DFT results

compound	case	functional	result
gaseous InF3(CO)	name: carbonyltrifluoroindium	ωB97M-V//ωB97X-D3(BJ)	E_anion(relaxed, weakly bound fragments) − E_anion(neutral geometry) -1.57 eV
gaseous NbCl5(SMe2)	name: pentachloro(dimethyl sulfide)niobium	ωB97M-V//ωB97X-D3(BJ)	ΔE for anion relaxation from the neutral equilibrium structure -0.41 eV
gaseous NiH(iPr-amd)	name: (N,N'-diisopropylacetamidinato)hydridonickel	ωB97M-V//ωB97X-D3(BJ)	ΔE for anion relaxation from the neutral equilibrium structure -0.24 eV